Computed values

Within r2SCAN+rVV10, K2PtP2 (space group Cmcm, orthorhombic) is found to have a mass per unit volume of 4.17 g/cm³, an energy of cohesion of 3.40 eV/atom and a D(EF) of 0.384 per eV per atom.
Cu2In2SiS6 (space group Cc, monoclinic) was studied in DFT-HSE06, where its net spin moment equals 0.00 μB/atom.
Within DFT-r2SCAN, magnesium hexafluorogermanate (space group R-3, rhombohedral) is found to have a net spin moment of 0.00 μB/atom.
NaInSi2O6 (space group C2/c) was studied in DFT-HSE06, where its calculated direct gap Eg^dir equals 5.70 eV, its mass per unit volume equals 4.11 g/cm³ and its decomposition energy (negative if stable) equals -21 meV per atom. When it is measured, the density is 4.13 g/cm³ (pyroxene, calculated from X-ray cell).
Within r2SCAN+rVV10, from the Fermi surface, YAgBi2 (space group P4/nmm, tetragonal) is found to have a mean free-carrier plasma frequency ωpl of 4.73 eV.
ThCuBeSi2 (space group I-4m2, tetragonal) was studied in r2SCAN+rVV10, where its net spin moment equals 0.00 μB/atom.
Within DFT-r2SCAN, La(CN2)Cl (space group P21/m, monoclinic) is found to have an electronic contribution to the dielectric constant of 4.41, a lowest optical phonon frequency at Γ of 75 1/cm and a top of the phonon spectrum at Γ with the LO–TO correction applied of 2179 1/cm.
Within r2SCAN+rVV10, WMoO6 (space group Pc) is found to have a minimum optical vibrational frequency of 58 1/cm and a top of the phonon spectrum at Γ with the LO–TO correction applied of 1046 1/cm.
Within DFT-r2SCAN, CaAl4 (space group I4/mmm, tetragonal) is found to have a photon-energy span of the hyperbolic band of 0.16 eV, a CIELAB chroma of 7, a CIE 1976 lightness (L*) of 82, an a* of 2, a CIE b* of -7 and a lowest principal plasma energy of 2.94 eV.
Within DFT-r2SCAN, KSrBi2O6 (space group I-42m, tetragonal) is found to have a heat of formation of -1.64 eV/atom.
Within DFT-r2SCAN, ZrV2O7 (space group Pnnm) is found to have a heat of formation of -2.89 eV/atom.
Within DD-RSH-CAM with spin-orbit coupling, ordered RbAgSe0.5S0.5 (space group Amm2, orthorhombic) is found to have a calculated minimum direct energy gap less the fundamental gap with the dielectric-dependent range-separated hybrid DD-RSH-CAM of 0.45 eV.
Within DFT-HSE06, Ga3Nb3Si2O13 (space group P-62m, hexagonal) is found to have a calculated band gap of 2.14 eV.
Rb2C3O3 (space group P-62m, hexagonal) was studied in DFT-r2SCAN, where its net spin moment equals 0.00 μB/atom.
Within DFT-r2SCAN, WC-type niobium mononitride is found to have a T_vis (daylight, 200 nm thick film) of 0.0 %.
Within DFT-r2SCAN, NaBa2LuF8 (space group Cm, monoclinic) is found to have an atomic volume of 17.5 A^3/atom.